{"formula": "gaseous Ti(NEtMe)⁻", "case": "triplet, anion of: (ethylmethylamido)titanium", "xc": "r²SCAN-D4//ωB97X-D3(BJ)", "remark": "the singlet is spin-contaminated, so the true gap is probably about twice this", "relative electronic energy of the singlet (triplet = 0) [eV]": 0.43}
{"formula": "gaseous ZrF(NH2)", "case": "name: amidofluorozirconium", "xc": "ωB97M-V//ωB97X-D3(BJ)", "remark": "the singlet is spin-contaminated, so the true gap may differ much; a ground state's spin is unsure", "relative electronic energy of the singlet (triplet = 0) [eV]": 0.00}
{"formula": "gaseous Rh(NH2)2⁻", "case": "triplet, anion of: diamidorhodium", "xc": "PBE0-D3(BJ)//ωB97X-D3(BJ)", "remark": "the singlet is spin-contaminated, so the true gap may differ much; a ground state's spin is unsure", "relative electronic energy of the singlet (triplet = 0) [eV]": 0.04}
{"formula": "gaseous TiCl(OMe)", "case": "name: chloro(methoxo)titanium", "xc": "PBE0-D3(BJ)//ωB97X-D3(BJ)", "remark": "the singlet is spin-contaminated, so the true gap is probably about twice this", "relative electronic energy of the singlet (triplet = 0) [eV]": 0.51}
{"formula": "gaseous Ru(O2CH)3⁺", "case": "triplet, cation of: tris(formato)ruthenium", "xc": "B2GP-PLYP-D3(BJ)//ωB97X-D3(BJ)", "relative electronic energy of the singlet (triplet = 0) [eV]": 0.18}
{"formula": "gaseous V(NEtMe)4⁻", "case": "triplet, anion of: tetrakis(ethylmethylamido)vanadium", "xc": "PBE0-D3(BJ)//ωB97X-D3(BJ)", "remark": "the singlet is spin-contaminated, so the true gap is probably about twice this", "relative electronic energy of the singlet (triplet = 0) [eV]": 0.42}
{"formula": "gaseous Ru(C2H4)", "case": "name: (ethylene)ruthenium", "xc": "PBE0-D3(BJ)//ωB97X-D3(BJ)", "remark": "the singlet is spin-contaminated, so the true gap is probably about twice this", "relative electronic energy of the singlet (triplet = 0) [eV]": 0.34}
{"formula": "gaseous RhCl4⁻", "case": "triplet, anion of: rhodium tetrachloride", "xc": "B2GP-PLYP-D3(BJ)//ωB97X-D3(BJ)", "relative electronic energy of the singlet (triplet = 0) [eV]": 0.15}
{"formula": "gaseous WCp⁻", "case": "triplet, anion of: (cyclopentadienyl)tungsten", "xc": "PBE0-D3(BJ)//ωB97X-D3(BJ)", "remark": "the singlet is spin-contaminated, so the true gap is probably about twice this; a ground state's spin is unsure", "relative electronic energy of the singlet (triplet = 0) [eV]": 0.14}
{"formula": "gaseous Pd(OH)2", "case": "name: dihydroxopalladium", "xc": "ωB97M-V//ωB97X-D3(BJ)", "remark": "the singlet is spin-contaminated, so the true gap is probably about twice this", "relative electronic energy of the singlet (triplet = 0) [eV]": 0.20}
{"formula": "gaseous WCl5(NCMe)⁻", "case": "triplet, anion of: (acetonitrile)pentachlorotungsten", "xc": "ωB97M-V//ωB97X-D3(BJ)", "remark": "the singlet is spin-contaminated, so the true gap is probably about twice this", "relative electronic energy of the singlet (triplet = 0) [eV]": 0.31}
{"formula": "gaseous MoCl3(NMe2)", "case": "name: trichloro(dimethylamido)molybdenum", "xc": "ωB97M-V//ωB97X-D3(BJ)", "remark": "the singlet is spin-contaminated, so the true gap is probably about twice this", "relative electronic energy of the singlet (triplet = 0) [eV]": 0.26}
{"formula": "gaseous RhFCl2", "case": "name: dichlorofluororhodium", "xc": "r²SCAN-D4//ωB97X-D3(BJ)", "relative electronic energy of the singlet (triplet = 0) [eV]": 0.42, "electronic energy of the quintet relative to the triplet [eV]": 0.38}
{"formula": "gaseous IrF(NH2)⁺", "case": "triplet, cation of: amidofluoroiridium", "xc": "ωB97M-V//ωB97X-D3(BJ)", "remark": "the singlet is spin-contaminated, so the true gap is probably about twice this", "relative electronic energy of the singlet (triplet = 0) [eV]": 0.24}
{"formula": "gaseous MoMeCl2⁺", "case": "triplet, cation of: dichloro(methyl)molybdenum", "xc": "PBE0-D3(BJ)//ωB97X-D3(BJ)", "remark": "the singlet is spin-contaminated, so the true gap is probably about twice this", "relative electronic energy of the singlet (triplet = 0) [eV]": 0.34}
{"formula": "gaseous MoCl4(NEt2)⁻", "case": "triplet, anion of: tetrachloro(diethylamido)molybdenum", "xc": "r²SCAN-D4//ωB97X-D3(BJ)", "remark": "the singlet is spin-contaminated, so the true gap is probably about twice this", "relative electronic energy of the singlet (triplet = 0) [eV]": 0.40}